tetragonal CsRbGeBr2Cl2 (I4mm)
functional: SCAN
remark: doubtful: it includes the strain energy of another functional's geometry
enthalpy of mixing ΔH_mix from the I4mm end members CsRbGeBr4 and CsRbGeCl4: 21.86 meV per atom